Task: estimate the r2SCAN+rVV10//rev-vdW-DF2 result for the reaction Ru(acac)2* → Ru(CH3C(O)CHC(CH2)O)(acac)* + H* on Ru(10-11) (acac: acetylacetonate) (remark: this method puts whole depositions too far uphill).
Answer: reaction energy with each species adsorbed separately -0.94 eV

Q: What does RPBE//r2SCAN+rVV10 give for the etch step *MoOF + *F → MoOF2(g) (the Mo is an adatom, and takes F from the terrace) on Mo(110) at a terrace loading of 3.6 F/nm² (A = 1.12 nm² per surface cell) (remark: not checked against measurements)?
A: The surface reaction energy before product desorption is 0.72 eV and the reaction energy to the most stable adsorbed product state found is 0.51 eV.